Calculated properties

compound & space group & functional & result \\
\hline
LiCrO2 & Fd-3m & r²SCAN & total magnetic moment per atom 0.0 μ_B/atom \\
thallium magnesium trichloride & Pm-3m & a fit to the RPA's screening (on r2SCAN's bands) & screening parameter μ 1.27 Å⁻¹ \\